DFT results

Compound; Space group; Case; Functional; Remark; Result; expt.
YSAt; P2₁/m, no. 11; -; DFT (r2SCAN); -; "D_calc 4.877 g/cm³; average nearest-neighbor distance 2.855 Å; length of lattice vector a 7.273 Å; lattice parameter b 4.237 Å; unit cell dimension c 7.386 Å; angle between the a and c axes of the conventional cell 98.06 °"; -
V₃C₂N; Immm, no. 71; -; GFN1-xTB (tight binding); -; mean atomic volume 8.6 Å³/atom; -
RbCsCd₂As₂; P-3m1, no. 164; on the lattice of RbCsZn2As2; hybrid DFT (HSE06); without LO-TO splitting; ω_max(Γ) 268 cm-1; -
Pb₅Au₂O₈; I4/mmm, no. 139; -; SG4; -; mean atomic volume 15.5 Å³/atom; -
GeSn9; R3m; +1.5% biaxial strain in the (0001) plane; mBEEF; -; near-Fermi-level density of states (DOS, window half-width ≈ 0.2 eV) 0.065 states/eV per atom; -
NbCu₂; Immm, no. 71; -; DFT (r2SCAN); -; "D_calc 8.864 g/cm³; average nearest-neighbor distance 2.610 Å; length of lattice vector a 2.633 Å; lattice parameter b 3.955 Å; unit cell dimension c 7.914 Å; average nearest-neighbor distance at the 12-coordinate Cu site 2.688 Å"; -
YNiB₂; Amm2, no. 38; at 4 GPa; OFR2; -; "near-Fermi-level density of states (DOS, window half-width ≈ 0.2 eV) 0.637 states/eV per atom; ⟨vF⟩ 2.675 10⁵ m/s"; -
α-PbO2-type GeO2; Pbcn; +3% shear strain between [010] and [100]; hybrid DFT (HSE06); -; computed smallest valence-to-conduction band gap at the same k-point 4.011 eV; unstrained GeO2 (rutile, P42/mnm): optical gap 5.35 eV (direct-allowed transition)